First-principles data

Q: What does HSEsol give for In8P7As (#156)?
A: The theoretical minimum direct band gap is 1.036 eV.

Q: What does TASK give for In2S2Te (I41md)?
A: The theoretical minimum direct band gap is 2.891 eV.

Task: estimate the HSE12s result for NaAg2AlF6 (Fm-3m).
Answer: theoretical minimum direct band gap 5.319 eV

Q: What does HISS give for Ca3Sr3As4P2 (#189) (on the lattice of Ba3Sr3As4P2)?
A: The theoretical minimum direct band gap is 1.507 eV.

Q: What does r2SCAN give for Sc4GaAlN6 (#38)?
A: The theoretical minimum direct band gap is 1.065 eV.

Task: estimate the HSE06 result for Ca3Nb2O8 (#12).
Answer: theoretical minimum direct band gap 5.954 eV

Q: What does rev-vdW-DF2 give for Ge2Sn2S3Se (R3m) (+3.38% shear strain between [1-100] and [0001])?
A: The theoretical minimum direct band gap is 0.169 eV.

Q: What does revM06 give for MgTiN2 (#166) (+2% biaxial strain in the (0001) plane)?
A: The theoretical minimum direct band gap is 4.347 eV.

Q: What does PBEsol give for BeO2 (#205) (+1% biaxial strain in the (001) plane)?
A: The theoretical minimum direct band gap is 4.264 eV.

Task: estimate the Hartree-Fock result for Mg2CdO3 (#71).
Answer: theoretical minimum direct band gap 12.67 eV

Q: What does DD-r2SCANH give for SnSiO4 (#65) (-1.5% biaxial strain in the (001) plane)?
A: The theoretical minimum direct band gap is 5.680 eV.

Task: estimate the M08-HX result for Hg5S2Se3 (#160).
Answer: theoretical minimum direct band gap 2.176 eV